Compound; Space group; Functional; Volume [Å³/atom]
AgO2Tl; #166; SevenNet-0 (machine-learned potential); 17